Calculated properties

We ran r²SCAN on CuGdO2 [#62] and found that its average volume per atom is 14.4 Å³ per atom.